DFT results

The recoil ejection of F from the surface of Si(100)-(2×1), with one Cl on each dimer atom, then modified (Cl replaced by F: 0.8 per nm²) (kick along the outward normal to the F atom, which has 1 F-Si bond to the surface and lies 0.44 Å below the highest atom, 1.18 nm² cell at 0 K) was studied in DFT-r2SCAN (remark: this method missed its lab check on differences between elements' cohesive energies), where its vertical dissociation energy for removing a neutral fluorine atom at fixed geometry equals 5.75 eV.

Within PBEsol ΔSCF on r2SCAN+rVV10 geometries, a C atom (bonded to H and 2 C; one of 3 alike) of intact adsorbed pyridine on bare amorphous InGaZnO4 (coverage 0.86 per nm²) (remark: not checked against measurements; one small patch, and a learned potential made the glass) is found to have a core-level C 1s binding-energy shift (relative to C bonded to H and 2 C in gaseous pyridine, 1.39 and 1.39 Å from its heavy neighbours) of 0.64 eV.

Within PBEsol on r2SCAN geometries, an O vacancy (4.2 Å into the amorphous HfO2 from the electrode's outer plane; nearest its centre are O at 0.2 Å, Hf at 1.9 Å and Hf at 2.1 Å) in a stack of metal-insulator-metal stack (amorphous HfO2, TiN(001) electrodes, O excess of 5.2 atoms/nm²) (remark: atoms' shifts narrowly missed their lab check; one small model of the interface; the stack has a lower, rebuilt form; includes a wider rearrangement of the stack; atoms move off their sites; the defect has rebonded away from its first site) is found to have an initial-state O 1s BE shift due to the defect for the atom with the lower of 2 distinct values 2.6 Å from its center of 0.09 eV, a defect-induced O 1s core-level binding energy shift (initial-state approximation, single atom at 2.6 Å from the defect centre, higher-valued of 2 groups there) of 0.86 eV, an initial-state Hf 4f XPS shift produced by the defect at a single atomic site 2.6 Å from its center of 0.44 eV, an initial-state O 1s XPS shift produced by the defect at a single atomic site 2.7 Å from its center of 0.29 eV, an initial-state O 1s BE shift due to the defect for the atom with the lower of 2 distinct values 2.9 Å from its center of 0.18 eV and a defect-induced O 1s core-level binding energy shift (initial-state approximation, single atom at 2.9 Å from the defect centre, higher-valued of 2 groups there) of 0.26 eV.

A C atom (bonded to 3 H and C) of intact adsorbed BuSH on Mo(110), with half a layer of O in threefold hollows (2×1) (coverage 0.89 per nm²) was studied in r2SCAN on r2SCAN+rVV10 geometries (remark: at best metastable, as a reacted form is lower), where its ground-state q_Bader(C) equals -0.04 e.

the aqueous cleavage of the Si-O bond of Si(CH3)-O at a corner of the cage Si4O6, whose other corners bear H (a cluster model of a low-k organosilicate) by water (helped by H3PO4) (3 further explicit waters, etchant at 1 mol/L, direct path with no adduct) was studied in ωB97M-V/C-PCM//B3LYP-D4 (remark: this method missed its lab check), where its Gibbs free energy barrier at 25 °C (largest rise from the reactants or any preceding minimum) equals 78.4 kJ mol⁻¹ and its log10 of the reaction rate per bond in 1/s from the Eyring equation at 25 °C with 1 M etchant equals -0.9.

Within rev-vdW-DF2, decomposition of adsorbed OCHNCHC(O)O to adsorbed CHNCHO and adsorbed CO2 on the Cu(111) surface is found to have a TS bond distance of the cleaving C–C bond of 2.16 Å, a magnitude of the TS imaginary frequency with the slab atoms held fixed of 326 cm-1, a q_Bader(ads) at the TS of -1.05 e and a ZPE correction to the forward barrier of -0.07 eV.

Within ωB97M-V/SMD//B3LYP-D4 with 12 explicit outer waters, the neutral complex [Hf(C10H12N2O8)(H2O)2] in water (dodecahedral, singlet, ligand bound by 2 amine N and 4 carboxyl O; ligand, in any protonation state: ethylenediaminetetraacetate) is found to have a total outer-water charge (IAO) of 0.06 e.

single-atom Fe on a suspended graphene sheet with a 4N-substituted divacancy rim (where it lands) was studied in r2SCAN+rVV10 (remark: this method missed its lab check), where its atom–sheet distance, measured from the sheet's mid-plane equals 0.01 Å.

a bilayer of WSSe (Se-W-S from the bottom) on MoSSe (S-Mo-Se from the bottom) in AbA CaC stacking (sites lettered from the bottom, anions in capitals, strained to a common lattice) was studied in RPA@PBEsol on r2SCAN+rVV10 geometries (remark: not checked against measurements; sensitive to the layer spacing, which this method didn't relax), where its energy difference ΔE with respect to the AbA BcB stacking order equals -0.65 meV per unit cell.

cubic Ta (elemental tantalum) [Im-3m, cubic] (under a constant hydrostatic tension of 2 GPa, in tension along [111], other stresses relaxed, stress and strain counted from the hydrostatic state) was studied in DFT-r2SCAN (remark: the structure may change to another form before the highest stress), where its Cauchy stress at 9.4% tensile strain equals 11.9 GPa, its Cauchy stress at 10% tensile strain equals 11.8 GPa, its Cauchy stress at 12.5% tensile strain equals 13.4 GPa, its Cauchy stress at 15% tensile strain equals 15.9 GPa and its Cauchy stress at 17.5% tensile strain equals 18.4 GPa.

a free-standing (010) film of 6 cation layers cut from polar orthorhombic (Pca21) ZrO2 (polar axis c, at +1.5% biaxial strain, bare) was studied in r2SCAN+rVV10 (remark: not checked against measurements; it may have no barrier to the lower form; only metastable), where its interlayer spacing between cation layers 1 and 2 (numbered from the surface, averaged over both faces) equals 2.233 Å, its interlayer spacing between cation layers 2 and 3 (numbered from the surface, averaged over both faces) equals 2.689 Å and its interlayer spacing between cation layers 3 and 4 (numbered from the surface, averaged over both faces) equals 2.304 Å.

Within PBEsol on HSE06 geometries, Mg on Si's site next to O on N's site in β-Si3N4 [P63/m] (charge 0, spin 1/2, on the N site with 3 Si at a mean 1.74 Å, about C1 symmetry, nucleus: N with 3 Si at 1.74 to 1.77 Å, 2.85 Å from the atom with the most spin) is found to have a ¹⁴N Fermi contact hyperfine constant of 4.47 MHz, a dipolar hyperfine coupling T of ¹⁴N (A∥ = A_iso + 2T) of 5.64 MHz, a ¹⁴N nuclear quadrupole coupling constant of -1.22 MHz and a site spin magnetisation (Voronoi-cell integration) of 0.107 electrons.